Calculated properties

r2SCAN meta-GGA predicts that CuAlCl4 (space group P-42c) has a vibrational free energy (200 K) of 8 meV/atom.
r2SCAN with HSE06 band edges predicts that the Nb(Zr) defect in ZrK2Si3O9 (space group P6_3/m) (under the most favorable growth conditions for the defect) has a formation energy with Fermi level in mid gap of -1.00 eV.
r2SCAN+rVV10 predicts that AuLiCs2Cl6 (space group I4/mmm) has a field gradient Vzz (Au) of -13.0 ×10²¹ V/m², a field gradient's asymmetry (Au) of 0.00, a quadrupole coupling size (Au) of 172 MHz and a highest NQR line (Au) of 86.2 MHz.
r2SCAN+rVV10 gives Bi3Ca10Sb3 (space group P-62m) an electrons outside the atoms per formula unit of 0.42.